Simulation summary

1. Li2CaNb2O7 (I4/mmm): r²SCAN electron effective mass 0.45 m_e